formula  symmetry  theory  ΔE$_{f}$ [eV per atom]
chalcopyrite GaAlAs2  I-42d  r²SCAN  -0.54
Sc$_{3}$GaO$_{6}$  R-3, no. 148  HSE06  -3.28